amorphous HfO2 with 6.7 OH per nm², reaction GaCl3 → GaCl2* + Cl* at a full inhibitor layer of (dimethylamino)trimethylsilane (bound by SiMe3(NMe2) + H* → SiC3H9* + C2H7N; 2.5 per nm²), less one molecule per cell,, 1.19 nm² cell by ωB97M-V//r²SCAN+rVV10 (remark: not checked against measurements; from a constrained structure, not a true saddle; one patch of a glass that a learned potential made) => TS energy relative to separated reactants -1.99 eV, ΔE‡ shift of the TS level by the inhibitor (inhibited − uninhibited, best site on each) -0.27 eV
clean (111) surface of copper, reaction [C4H9S]* + Ru(dmpd)2 → dmpd* + [C4H9S]Ru(dmpd) (Ru(dmpd)2 = bis(2,4-dimethylpentadienyl)ruthenium) at a full inhibitor layer of butanethiol (bound by BuSH → C4H9S* + ½ H2; 6.1 per nm²), less one molecule per cell,, 1.48 nm² cell by r²SCAN+rVV10 (remark: not checked against measurements; an inhibitor lifts off the surface, over an unknown barrier; from a constrained structure, not a true saddle) => TS energy relative to separated reactants 4.28 eV, energy barrier with respect to the adsorbed state 4.91 eV
clean (0001) surface of ruthenium, reaction Ru(acac)3 → C15H20O6Ru* + H* (by C-H scission; Ru(acac)3 = tris(acetylacetonato)ruthenium) at a full inhibitor layer of (dimethylamino)trimethylsilane (bound by SiMe3(NMe2) → SiC5H14N* + ½ H2; 1.9 per nm²), 1.57 nm² cell by optB88-vdW//r²SCAN+rVV10 (remark: not checked against measurements; an unconfirmed saddle; the inhibitors move aside, over an unknown barrier) => TS energy relative to separated reactants -0.13 eV, energy barrier with respect to the adsorbed state 1.08 eV, ΔE‡ shift of the TS level by the inhibitor (inhibited − uninhibited, best site on each) 2.58 eV
clean TiN (100) facet, reaction [C4H9S]* + WF6 → F* + [C4H9S]WF5 at a full inhibitor layer of butanethiol (bound by BuSH → C4H9S* + ½ H2; 5.6 per nm²), less one molecule per cell,, 1.78 nm² cell by rev-vdW-DF2//r²SCAN+rVV10 (remark: not checked against measurements; the reference layer relaxed to a lower form; the top may be a constrained point on the way into the layer) => TS energy relative to separated reactants 0.34 eV
clean (110) surface of tungsten, reaction MoF6 → MoF5* + F* at a full inhibitor layer of ethanol (bound by EtOH → C2H5O* + ½ H2; 6.7 per nm²), 1.48 nm² cell by rev-vdW-DF2//r²SCAN+rVV10 (remark: not checked against measurements; from a constrained structure, not a true saddle; the top may be a constrained point on the way into the layer) => TS energy relative to separated reactants -0.56 eV, ΔE‡ shift of the TS level by the inhibitor (inhibited − uninhibited, best site on each) 2.05 eV
methylated amorphous SiO2 (a model of SiOCH), with 2.8 Si-CH3 and 1.4 OH per nm², reaction O-H* + AlH3(NMe3) → O-AlH2(NMe3)* + H2 (AlH3(NMe3) = trihydrido(trimethylamine)aluminium) at a full inhibitor layer of (dimethylamino)trimethylsilane (bound by SiMe3(NMe2) + H* → SiC3H9* + C2H7N; 0.7 per nm²), 1.45 nm² cell by rev-vdW-DF2//r²SCAN+rVV10 (remark: not checked against measurements; one patch of a glass that a learned potential made; the slab may have a lower form) => TS energy relative to separated reactants 0.92 eV, energy barrier with respect to the adsorbed state 1.41 eV, ΔE‡ shift of the TS level by the inhibitor (inhibited − uninhibited, best site on each) 1.15 eV, reaction energy before product desorption, relative to the separated reactants -0.10 eV, net reaction energy with reactants and products at infinite separation -0.22 eV
disordered RuO2 layer on Ru(0001), with 3.8 OH per nm² (a model of ruthenium's native oxide), reaction MoCl5 → MoCl4* + Cl* at a full inhibitor layer of butanethiol (bound by BuSH + OH* → C4H9S* + H2O; 3.8 per nm²), less one molecule per cell,, 1.57 nm² cell by r²SCAN+rVV10 (remark: not checked against measurements; from a constrained structure, not a true saddle; its electronic state is in doubt; one patch of a glass that a learned potential made; the reference layer relaxed to a lower form; the top may be a constrained point on the way into the layer) => TS energy relative to separated reactants -0.93 eV, ΔE‡ shift of the TS level by the inhibitor (inhibited − uninhibited, best site on each) 1.32 eV